Simulation summary

hexagonal TiCuIn in P6₃/mmc, No. 194 by r²SCAN → enthalpy of formation -0.16 eV atom⁻¹
rhombohedral Y₆VO₁₂ in R3̄, No. 148 by r²SCAN → enthalpy of formation -3.49 eV atom⁻¹
cubic SrIrP in P2₁3, No. 198 by r²SCAN → compression modulus 109 GPa
tetragonal Ru₄Al₃B₂ in P4/mmm, No. 123 by r²SCAN → enthalpy of formation -0.64 eV atom⁻¹
monoclinic Li₅VSi₂O₈ in C2, No. 5 by Boltzmann equation in r²SCAN+U (remark: without scattering by spins) → κ_L,max/κ_L,min at 300 K from the r²SCAN+U phonon BTE 1.17, lattice thermal conductivity along the least conductive direction at 300 K (BTE, r2SCAN+U) 4.95 W/(m K), r2SCAN+U direction-averaged lattice thermal conductivity κ_L at 300 K 5.27 W/(m K)
r-TiAl₂(114) surface by r²SCAN → E_surf 1.80 J/m²
KSrBP2O8 in Cc by HSE06 → calculated minimum direct energy gap 7.31 eV, calculated SOC-corrected band gap 7.25 eV
tetragonal HfZr₄N₅ in I4/m, No. 87 by the Boltzmann equation for a metal (on r²SCAN's electron-phonon coupling, with PBEsol's spin-orbit correction) → electron mean free path λ at 300 K (r2SCAN, with any SOC correction) 4.6 nm, resistivity due to electron-phonon scattering at 300 K 17.38 micro-ohm cm, line resistivity at 8 nm linewidth and 300 K (square cross-section, r2SCAN with any spin-orbit coupling correction) 21.7 micro-ohm cm, electron transport relaxation time τ_tr at 300 K (Drude model, r2SCAN, incl. any SOC correction) 4.5 fs, maximum-to-minimum directional resistivity ratio from r2SCAN with any spin-orbit coupling correction 1.19, electrical resistivity due to phonon scattering at 300 K in the direction of highest conductivity (r²SCAN plus any spin-orbit coupling correction) 15.52 micro-ohm cm
Er2Sn2O7 in Fd-3m, temperature: 300, mass of: Er, mass: 75.0 by Boltzmann equation in r²SCAN, with Er's mass set to 75 → share of κ_lat due to interband phonon tunnelling at 300 K (r2SCAN, Boltzmann equation, mass substitution on one element) 14.00 %, four-phonon contribution to the total scattering rate of heat-carrying phonons at 300 K with one element's mass modified (BTE, r2SCAN) 12.0 %, phonon MFP at 50% κ_L accumulation at 300 K from the r2SCAN BTE with the atomic mass of one element modified 57.0 nm, lattice thermal conductivity along the a axis at 300 K from the Boltzmann transport equation in r2SCAN with the atomic mass of one element changed 4.42 W/(m K), b-axis lattice thermal conductivity at 300 K (BTE, r2SCAN) with the atomic mass of one element changed 4.42 W/(m K), κ_L along c at 300 K (r2SCAN BTE, mass of one atomic species changed) 4.42 W/(m K)
thortveitite-type indium germanate in C2/m, No. 12 by r²SCAN's bands fitted to HSE06's (with spin-orbit coupling) → energy gap E_g of the band structure used, at the HSE06+SOC level 3.86 eV
rhombohedral KHf₄S₈ in R3̄m, No. 166 by the bands' velocities (r²SCAN, with PBEsol's spin-orbit correction) → r2SCAN plasma energy including any spin-orbit correction 2.14 eV
orthorhombic CdZn₂O₃ in Cmc2₁, No. 36 by r²SCAN → calculated band gap 0.68 eV
rhombohedral Y₂AgAl₃ in R3̄m, No. 166 by r²SCAN → average volume per atom 20.3 Å³ per atom
orthorhombic Ti₃SnN in Cmcm, No. 63 by r²SCAN → r2SCAN plasma frequency 2.90 eV, r2SCAN resistivity of a square wire of width 8 nm at 300 K 32.7 micro-ohm cm, r2SCAN electron-phonon resistivity at 77 K in the Ziman approximation 5.72 micro-ohm cm, Drude mean free time of electrons at 300 K from the r2SCAN functional 11.2 fs, r2SCAN phonon-limited TCR at 300 K 0.399 % per K, resistivity anisotropy ρ_max/ρ_min 5.48
Mo2Si in I4/mcm by phonons alone in r²SCAN, at 300 K → electron mean free path λ at 300 K (r2SCAN, with any SOC correction) 3.1 nm, resistivity due to electron-phonon scattering at 300 K 35.50 micro-ohm cm
trigonal Nd₂O₂(CN₂) (neodymium dioxymonocyanamide) in P3̄m1, No. 164 by r²SCAN → density ρ 5.45 g/cm³, E_compound − E_competing phases -70 meV per atom